Computed values

## molybdenum (Im-3m), solute element Al at the (110)-oriented free surface, unreconstructed, with the step along [1-11], on the vicinal (5 4 -1) surface with terraces 11.5 Å wide, one Al per 8.1 Å of step, relative to Al in place of a top-layer Mo atom in the terrace's middle
RPBE on rescaled PBEsol geometries results
remark: not checked against measurements
site energy for substitution of a step-edge Mo atom: -0.05 eV
substitutional site energy at a surface-layer Mo position at the step bottom: 0.60 eV
site energy as a step-attached adatom (extra Mo atom referenced to the bulk): 0.29 eV
site energy as a terrace adatom (extra Mo atom referenced to the bulk): 1.11 eV

## H2O adsorbed on α-cristobalite SiO2(101) with 4.9 single silanols per nm², coverage 0.61 per nm², intact
rev-vdW-DF2//r²SCAN+rVV10 results
remark: the same calculation in r2SCAN+rVV10 missed its lab check
adsorption energy E_ads (negative = exothermic): -0.69 eV

## gaseous HfCl3(OAc), name: (acetato)trichlorohafnium
ωB97M-V//ωB97X-D3(BJ) results
cation energy change on optimisation from the neutral molecule's geometry: -0.98 eV
anion energy change on optimisation from the neutral molecule's geometry: -0.54 eV

## gas-phase dissociation AlMeCl2⁻ → AlCl2⁻ + CH3
ωB97M-V//ωB97X-D3(BJ) results
remark: not checked against measurements
E_diss at 0 K: 1.92 eV

## substrate-free HfO2 film with a thickness of 6 cation layers, cut parallel to the (010) plane of the polar Pca21 crystal, polar axis c, with 1 × (O replaced by NH) on each face per 26 Å² cell
r²SCAN+rVV10 results
remark: not checked against measurements
effective co-ordination number of cation layer 1, counting inwards from each face and averaging the two: 5.1
effective co-ordination number of cation layer 2, counting inwards from each face and averaging the two: 6.1
effective co-ordination number of cation layer 3, counting inwards from each face and averaging the two: 6.8

## amorphous In-Zn oxide (In:Zn = 1:1), Zn atom (bonded to 4 O at 1.92 to 2.05 Å) (the lower in coupling of 2 such), defect-free, quenched sample 2
HSE06 on r²SCAN geometries results
remark: such values missed their lab check; a learned potential made the glass
⁶⁷Zn NMR quadrupolar coupling parameter C_Q: -22.7 MHz

## shorted thin-film capacitor of wurtzite-structured Al0.67Sc0.33N(0001) with N-terminated VN(111) as top and bottom electrodes, 8 cation planes thick, ordered alloy with zigzag chains of the rarer cation, rock-salt VN strained to fit the film, abrupt single-domain model
r²SCAN+rVV10 results
remark: not checked against measurements; an electrode reconstructed; sensitive to spin
D-field in the middle of the film: 104.4 μC/cm²

## amorphous Ta2O5 with 4.7 OH per nm², carrying the product of O-H* + MoF6 → O-MoF5* + HF, H2 adsorbed, 1.27 nm² cell, gas at 10 Pa
transition-state theory on rev-vdW-DF2//r²SCAN+rVV10 results
remark: not checked against measurements; one patch of a glass that a learned potential made; the precursor's own reaction is doubtful; the slab has a lower form
log10 of the equilibrium site occupancy (fraction of sites) by the intact molecule at 250 °C, neglecting reactions: -7.7

## the Σ9 (114)[1-10] symmetric tilt grain boundary in fcc Al
r²SCAN + Landauer transport results
remark: this method missed its lab check
AR: 0.330 fΩ m²
1 − T̄ (T̄ = mean electron transmission probability): 32.4 %
specific Landauer conductance (per unit area): 0.9798 ×10¹⁵ S/m²

## CH2CCHCH(a) → C2H2(a) + CH2C(a) on the iridium (111) surface
optB88-vdW//rev-vdW-DF2 results
remark: not checked against measurements
reaction energy E_rxn, non-interacting separate adsorbates: -0.25 eV

## gas-phase dissociative electron attachment e⁻ + SiH(NEt2) → SiH⁻ + NEt2
ωB97M-V//ωB97X-D3(BJ) results
remark: not checked against measurements
0 K thermochemical limit for the reaction: 2.92 eV

## the reaction Pt(MeCp)(CH3)* → Pt(CH3)* + (MeCp)* on Si-terminated PtSi(011) (axes b < a < c)
harmonic transition-state theory on r²SCAN+rVV10//rev-vdW-DF2 results
remark: the same calculation in rev-vdW-DF2 missed its lab check on barriers; the saddle has no imaginary mode on a rigid slab
log10 of the rate constant of the forward reaction in s⁻¹ at 200 °C: 11.5
log10 of the rate constant of the forward reaction in s⁻¹ at 300 °C: 11.8
log10 of the rate constant of the forward reaction in s⁻¹ at 400 °C: 12.0
log10 kb (s⁻¹ per site, unit coverages) at 300 °C: 7.0

## amorphous In-Ga-Zn oxide (In:Ga:Zn = 2:3:1), Zn atom (bonded to 5 O; 3.48 Å from the defect) at interstitial H (charge +1; as a hydroxyl; nearest metals Ga at 2.4 Å, Ga at 2.5 Å, Ga at 2.8 Å, Ga at 2.8 Å and In at 3.2 Å)
r²SCAN results
remark: such values missed their lab check; a learned potential made the glass
⁶⁷Zn NMR quadrupolar coupling parameter C_Q: 25.0 MHz
quadrupole asymmetry parameter η: 0.60

## SiH2I_ads → SiH2_ads + I_ads on silicon-terminated NiSi2(111)
harmonic transition-state theory on r²SCAN+rVV10//rev-vdW-DF2 results
remark: the same calculation in rev-vdW-DF2 missed its lab check on barriers; no saddle, as the path falls straight to the products
log10 of the rate constant of the forward reaction in s⁻¹ at 200 °C: 6.8
log10 of the rate constant of the forward reaction in s⁻¹ at 300 °C: 7.7
log10 of the rate constant of the forward reaction in s⁻¹ at 400 °C: 8.4
log10 kb (s⁻¹ per site, unit coverages) at 300 °C: 6.1

## amorphous InGaZnO4 of low density (5.53 g/cm³), In atom (bonded to 6 O; 3.60 Å from the defect) at an O vacancy holding two H (charge +2; as one H on metal and a hydroxyl; the missing O was bonded to 2 In and 1 Zn; nearest metals In at 2.1 Å, In at 2.1 Å, Zn at 2.6 Å, Zn at 3.6 Å and Zn at 3.6 Å)
r²SCAN results
remark: such values missed their lab check, which had only other elements; a learned potential made the glass
¹¹⁵In quadrupolar coupling constant C_Q: -162 MHz
quadrupole asymmetry parameter η: 0.40

## amorphous In-Ga-Zn oxide (In:Ga:Zn = 2:1:2), In atom (bonded to 5 O and 1 H; to 6 O without the defect; 2.22 Å from the defect) at an O vacancy holding one H (charge -1; as H on metal; the missing O was bonded to 1 In, 1 Ga and 1 Zn; nearest metals Ga at 1.9 Å, Zn at 1.9 Å, In at 2.2 Å, In at 3.5 Å and Ga at 3.5 Å)
HSE06 on r²SCAN geometries results
remark: such values missed their lab check, which had only other elements; a learned potential made the glass; it may ionize in a larger cell; metals trap two of the electrons, and in HSE06 such forms are almost never as stable as charge +1
¹¹⁵In quadrupolar coupling constant C_Q: -269 MHz

## oxygen vacancy complexed with NH in the vicinity of the SiO2/InGaZnO4 interface (both amorphous, model 2), 1.7 Å into the amorphous SiO2 from interface 1
r²SCAN results
remark: one site in one model; one charge is only metastable; the passivant doesn't stay bonded at the defect; includes a wider rearrangement of the stack; the same calculation in HSE06 missed its lab check
(+3/+2) charge transition level above the a-InGaZnO4 VBM: -0.11 eV

## Er-doped polar orthorhombic HfO2 (Pca2₁) with Er on 6.25% of cation sites and charge-compensating vacancies on 1.56% of O sites, (111) film at +2% biaxial strain, one quasi-random Hf30Er2O63 cell, single domain, axis 1 the long one and 3 along the polarization as counted from fluorite
r²SCAN+rVV10 results
remark: not checked against measurements
effective piezoelectric coefficient d33,f of a clamped film along the film normal: -0.06 pm/V

## ZrO2 in the tetragonal P42/nmc structure with Sc replacing 6.25% of the cations, charge-balanced by vacancies on 1.56% of the O sites, clamped to the polar phase's (001) plane at 0% biaxial strain, in its own lowest orientation, one quasi-random Zr30Sc2O63 cell
r²SCAN+rVV10 results
average volume per cation: 33.76 Å^3
half the trace of the in-plane stress tensor (tensile positive): 1.8 GPa

## AlHI2* → AlI2* + H* on NiAl(110)
non-spin-polarized r²SCAN+rVV10//rev-vdW-DF2 in VASP results
remark: the same calculation in rev-vdW-DF2 missed its lab check; these minima needn't be the lowest
forward activation energy from the local minimum immediately preceding the transition state: 0.079 eV
reverse barrier from the local minimum just after the transition state: 0.159 eV

## perovskite SrHfO3 with 2 Ga for Hf and 1 O vacancy in 8 formula units, lowest arrangement found, stress-free, space group Amm2
GGA-PBEsol results
remark: not checked against measurements; its symmetry isn't settled
lowest zone-center optical phonon frequency of the 39-atom cell without LO-TO splitting: 12 cm-1
highest Γ-point optical phonon frequency (39-atom cell, without LO-TO splitting): 822 cm-1

## cyclo[C(CH(CH3)2)CH(O)CHC(CH2)CHCH](ads) → cyclo[C(C(CH3)2)CH(O)CHC(CH2)CHCH](ads) + H(ads) on Ru(0001)
rev-vdW-DF2 results
C-H bond length in the transition state (breaking bond): 1.72 angstrom
transition-state imaginary-mode wavenumber with immobile slab atoms, sign dropped: 876 cm-1
net charge on the adsorbate at the saddle point (Bader partitioning): -1.00 e
change in forward activation energy on including zero-point energy: -0.15 eV

## monoclinic zirconia (P21/c), nitrogen-hydrogen pair (N_O–H_i), in its lowest form at each charge
HSE results
remark: not checked against measurements
lowest eigenvalue of the elastic dipole tensor in charge state +2, with the Fermi level at the VBM (positive for lattice expansion): 0.6 eV
intermediate principal value of the elastic dipole tensor (positive = expansive) for charge state +2, Fermi level at the VBM: 5.3 eV
largest eigenvalue of the defect force-dipole tensor at charge +2, with the Fermi level at the valence band edge (positive when the defect expands the lattice): 9.6 eV

## HfO2-on-GaAs heterostructure with (110) substrate orientation, Ga atom (bonded to 1 O at 1.99 Å and 3 As at 2.45 to 2.63 Å; 0.7 Å into the GaAs from the interface) in a stack
PBEsol ΔSCF on HSE06 geometries results
remark: atoms' shifts narrowly missed their lab check; one small model of the interface
Ga 2p CLS vs. mean BE inside GaAs: 0.33 eV
Ga 2p XPS shift (initial-state part, referenced to the average peak position inside the GaAs): 0.00 eV
Ga 2p binding-energy shift due to final-state effects (reference: average line inside the GaAs): 0.33 eV

## B1 magnesium oxide, palladium replacing magnesium, in its lowest form at each charge
HSE results
remark: the supercell may bias an open shell's anisotropy; not checked against measurements
formation energy relative to the unstrained crystal at -1.5% hydrostatic volume strain, defect charge 0: 88 meV
formation energy relative to the unstrained crystal at +1.5% hydrostatic volume strain, defect charge 0: -83 meV
strain-induced change in formation energy of the defect in charge state 0, most favourable orientation, (001) biaxial strain of -2%: 181 meV
strain-induced change in formation energy of the defect in charge state 0, most favourable orientation, (001) biaxial strain of +2%: -132 meV
formation enthalpy change of the defect in charge state 0 with uniaxial loading along [110] to -1% strain, preferred orientation: 37 meV
formation enthalpy change of the defect in charge state 0 with uniaxial loading along [110] to +1% strain, preferred orientation: -37 meV

## gaseous MoCl3Br⁻, quartet, anion of: bromotrichloromolybdenum
B2GP-PLYP-D3(BJ)//ωB97X-D3(BJ) results
remark: the doublet is spin-contaminated, so the true gap may differ much
doublet-state electronic energy with respect to the quartet state: 0.48 eV

## AlH2Br adsorbed on Al-terminated γ-TiAl(110)
rev-vdW-DF2 results
remark: a bond is so stretched that an adsorbate may be little more than its pieces
change in zero-point energy upon adsorption: 0.07 eV
net Bader charge of the adsorbate: -1.37 e
Δφ on adsorption at 1.37 nm² per adsorbate: 0.35 eV
highest-frequency harmonic mode of the adsorbate: 1345 cm-1

## β-Si3N4 (0001) with surface densities of 6.0 nm⁻² for NH2 and 6.0 nm⁻² for NH, F atom (in a molecule with no bond to the surface; bonded to H; accepting an H bond from N, donating an H bond to N) of intact adsorbed HF, coverage 0.67 per nm²
r²SCAN on r²SCAN+rVV10 geometries results
ground-state Bader charge of F: -0.83 e
q_Bader(F) with the core hole (hole charge included): 0.00 e
core-hole-induced increase in the adsorbate's Bader electron count (overestimates CT): 0.21

## missing O atom with S added, near the boundary of amorphous Al2O3 on amorphous InGaZnO4, 1.2 Å into the amorphous Al2O3 from interface 1
HSE results
remark: one site in one model; includes a wider rearrangement of the stack; not checked against measurements
S binding energy at fixed charge state q = +1 (free-atom reference, positive = bound): 2.54 eV
S binding energy at fixed charge state q = 0 (free-atom reference, positive = bound): 4.10 eV

## second transition state in the aqueous cleavage of the B-F bond of [B(OH)2F-F]⁻ by OH⁻, 3 further explicit waters, etchant at 1 mol/L, dissociative path; at this point: B-O forms and H transfer
ωB97M-V/SMD//B3LYP-D4 results
remark: continuum solvation is poor at so high a charge
IAO partial charge of the central B: 0.97 e
IAO-derived partial atomic charge on the F being displaced: -0.72 e
Wiberg bond index of the forming B–O bond: 0.29

## Si(100)-(2×1), with one H on each dimer atom, Si atom (in SiH2; bonded to 2 H, and to 2 Si of the surface) of reacted SiH2 (inserted into a surface Si-Si bond), coverage 0.85 per nm²
PBEsol ΔSCF on r²SCAN+rVV10 geometries results
remark: not checked against measurements; other products may be lower
silicon 2p3/2 core-electron binding energy shift (ΔCEBE) from Si bonded to 2 H in gaseous SiH2: -3.93 eV

## interstitial N2 in amorphous InGaZnO_x (In:Ga:Zn = 2:1:3), at a site beside a void where it rests at charge 0 as an N2 molecule, with N bonded to Zn at 2.48 Å, and N bonded to Zn at 2.41 Å, Fermi level at the conduction band minimum, against N2 gas
DD-PBE0 results
remark: a learned potential made the glass; not checked against measurements; without dispersion; one site in one model
formation energy of the defect in the 0 charge state: 1.45 eV